Computed values

r²SCAN+rVV10 run on monoclinic C₅H₃ClN₂O₂ (space group P2₁/c) finished: effective mass of holes at 2° to the bc-plane normal = 1.4 m₀, effective mass of holes at 2° to the c-axis = 6.5 m₀, effective mass of holes in the b direction = 7.3 m₀
r²SCAN+rVV10 run on monoclinic InSb₂S₄I (space group C2/m) finished: effective mass of holes in the b direction = 0.43 m₀, hole eff. mass (11° from a) = 3.2 m₀, hole effective mass at 11° from the normal to the ab plane = 6.8 m₀
r²SCAN+rVV10 run on monoclinic C₁₇H₁₅ClO₂ (space group P2₁) finished: hole effective mass along the a axis = 2.5 m₀, effective mass of holes in the b direction = 8.0 m₀
r2SCAN run on rhombohedral RbPd₂O₃ (space group R3̄m) finished: hole eff. mass (ab plane) = 1.6 m₀